Calculated properties

compound & functional & distance to the nearest Ir atom (at the easiest hop's saddle) [Å] & height above the clean surface's outermost atom (at the easiest hop's saddle) [Å] & Bader charge (at the easiest hop's saddle) [e] & magnitude of its Hirshfeld spin moment (at the easiest hop's saddle) [μB] \\
\hline
single Cu atom adsorbed on Ir(111) & r²SCAN+rVV10 & 2.42 & 1.97 & 0.30 & 0.00 \\